## CoNi$_{3}$GeSi$_{3}$ (Pm)
DFT-PBEsol results
mean atomic volume: 12.1 Å^3/atom

## GaInO$_{3}$ (P6$_{3}$/mmc), at the lattice parameters of ScInO$_{3}$
DFT-PBE results
electron band mass: 0.12 m_0

## NaGeVO$_{5}$ (C2/c)
DFT (r2SCAN) results
net magnetization: 0.00 μ_B/atom

## Cu2InGaSe4 (I-4), +3% biaxial strain in the (001) plane
DFT-PBE results
strain energy E$_{s}$: 8.252 meV per atom
average of the two in-plane principal stresses (tension taken as positive): 1.836 GPa